DFT results

crystal; symmetry; case; functional; computed VBM–CBM gap [eV]
orthorhombic Na4TlI5; Immm, No. 71; -; HSE06; 3.83
rhombohedral CuInSn (11-20); R-3m, No. 166; 4.5-Å-thick slab; r²SCAN; 0.00
tetragonal RuPtNiAl3; P4mm, No. 99; -; HISS; 0.00
La2Y2Hf3; Amm2; -; HSE06; 0.00
In3Se2S2; C2/m; (010) surface, 7.7 Å film; HSE06; 2.72
cubic LiScAuAl (110); F-43m, No. 216; 6.8-Å-thick slab; PBEsol; 0.00
tetragonal Ag4Sn (110); I4/m, No. 87; 4.6-Å-thick slab; HISS; 0.00
tetragonal SrRuRhP2 (100); I-4m2, No. 119; 7.9-Å-thick slab; LDA; 0.00